Calculated properties

PBE run on AlBN2 [No. 8] finished: calculated band gap = 4.24 eV
PBE run on Bi2ScSbSe2Te4, neutral tellurium-site vacancy (V(Te)) (next to 1 Sb and 2 Sc) in a sheet, supercell of 20 atoms finished: electron affinity = 4.52 eV
PBE run on bcc Mo, (111)-oriented surface, 9.9 Å thick (remark: doubtful: it includes the strain energy of another functional's geometry) finished: surface energy = 3.02 J/m2; vs measured: Mo (Im-3m): mean surface energy 1.96 J/m² (at melting point)
LDA run on PtNi5 [No. 47] finished: density of states within about 0.2 eV of the Fermi level = 1.736 states/eV per atom, spin polarisation near the Fermi level = -74.81 %, largest spin moment on one atom = 0.673 μB
PBE+D3(BJ) run on SbGaSe2Te [R3m], sheet, 2 layers finished: cleavage energy = 0.49 J/m2
BLYP run on TaNbO5 [No. 10], vanadium substituting for tantalum, sublattice concentration 1/4 (remark: doubtful: it includes the strain energy of another functional's geometry) finished: substitution energy = 2.77 eV
PBE run on Nb2WO8 [Cmmm] finished: mean distance from Nb to its 6 nearest neighbours = 2.040 Å
PET-OMat-S (machine-learned potential) run on VNiSi [F-43m], (110) surface, 7.7 Å film finished: surface energy = 2.04 J/m2
PBE run on Te2Se [P1] (remark: doubtful: the cell and its end members may not have kept one structure) finished: energy of mixing from Te and Se in the P3121 structure = -14.30 meV/atom
PW91 run on delta-Al3Ni2, (0001)-oriented surface, 4.9 Å thick finished: work function = 4.24 eV
PBE run on Mn2VPO7 [No. 8] finished: density = 3.788 g/cm³, mean distance to the nearest neighbour = 1.708 Å, lattice constant a = 6.495 Å, lattice constant b = 8.653 Å, lattice constant c = 4.867 Å, β of the conventional cell = 103.1 °
optB88-vdW run on Hf4CN3 [R-3m], neutral Hf vacancy (next to 3 C and 3 N), 32-atom cell finished: density of states within about 0.4 eV of the Fermi level = 0.238 states/eV per atom